Co2Ni3Al5 (space group Cmmm, No. 65) was studied in DFT-PBEsol, where its density of states within about 0.2 eV of the Fermi level equals 0.466 states/eV per atom.